Calculated properties

Formula & Space group & System & Functional & Remark & Result \\
\hline
α-Al2O3 & R-3c & F on O's site next to Mg on Al's site, charge -1, spin 1/2, about C1 symmetry & r2SCAN on HSE06 geometries & this charge is never the stable one & total spin population on the Al atoms 0.45 electrons; total spin population on the F atoms 0.16 electrons; total spin population on the Mg atoms 0.05 electrons; total spin population on the O atoms 0.34 electrons \\
2H-aluminum nitride & - & substitutional magnesium on the aluminum site neighboring substitutional lithium on the aluminum site, charge state 0, total spin 3/2, point group approx. Cs & PBEsol on HSE06 geometries & - & total spin population on the Al atoms 0.05 electrons; total spin population on the Li atoms 0.09 electrons; total spin population on the Mg atoms 0.01 electrons; total spin population on the N atoms 2.84 electrons \\
alpha-quartz germanium dioxide & - & oxygen vacancy defect neighboring substitutional aluminum on the germanium site, q = 0, S = 1/2, approximately C1 symmetry & DD-PBE0 on HSE06 geometries & - & total spin population on the Al atoms 0.00 electrons; total spin population on the Ge atoms 0.65 electrons; total spin population on the O atoms 0.34 electrons \\
alpha-quartz silica & P3_221 & substitutional zirconium on the silicon site neighboring substitutional aluminum on the silicon site, q = 0, S = 1/2, approximately C1 symmetry & hybrid DFT (HSE06) & HSE06, which gave the structure, may spread the hole too far & total spin population on the Al atoms -0.01 electrons; total spin population on the O atoms 1.02 electrons; total spin population on the Si atoms 0.00 electrons; total spin population on the Zr atoms 0.00 electrons \\